According to HSE06 hybrid DFT, MgZn2Cd2HgTe6 (Cm) has a formation energy of -0.6 eV/atom.
According to N12, Ni3Se4O10Cl2 (C2/m) (remark: not the ground state; doubtful: it includes the strain energy of another functional's geometry) has a formation energy of -0.7 eV/atom.